Computed values

crystal & symmetry & theory & formation enthalpy [eV/atom] \\
\hline
orthorhombic Cs$_{2}$SnAs$_{2}$ (cesium tin arsenide) & Ibam & r2SCAN+rVV10 & -0.6 \\
YMgSi & P-62m & r²SCAN & -0.6 \\
TmNi₂Sn & P6₃/mmc & r²SCAN & -0.5 \\
orthorhombic Mg-Ag-Tl compound Mg$_{2}$AgTl & Cmcm & r²SCAN & 0.0 \\
monoclinic Br$_{4}$Cl$_{2}$Li$_{2}$Zr & C2/c & r²SCAN & -1.8 \\
rhombohedral AlCdSbTe & R3m & r2SCAN+rVV10 & -0.4 \\
triclinic F$_{2}$O$_{3}$S$_{2}$ & P1 & r2SCAN+D4 & -1.4 \\
monoclinic BiCrO$_{5}$Si & C2/c & PBEsol & -2.1 \\
tetragonal UNi$_{2}$Si$_{2}$ (uranium nickel silicide) & P4/nmm & r²SCAN & -0.7 \\
cubic MnVSe$_{2}$ (manganese vanadium selenide) & Fd$\bar{3}$m & r²SCAN & -0.9 \\
ScAlGe & Cmcm & r²SCAN & -0.6 \\
rhombohedral B$_{4}$C$_{5}$Ta$_{6}$Zr & R$\bar{3}$m & PBEsol & -0.8 \\